DFT results

Formula	Space group	Theory	Result
Sr2NiP	Amm2	PBEsol	mean atomic volume 24 Å3/atom
B2 NiMn	Pm-3m	vdW-DF-cx	density of states within about 0.4 eV of the Fermi energy 0.759 states/eV per atom; DOS spin polarization near E$_{F}$ -45.88 %; largest local spin magnetic moment μ$_{spin}$ 3.559 μ_B
TiSn$_{3}$Se$_{8}$	P2/m	LDA	density of states within about 0.4 eV of the Fermi energy 0.322 states/eV per atom
Zn$_{6}$Se$_{2}$Te$_{3}$S	P1	r2SCAN	mean atomic volume 25 Å3/atom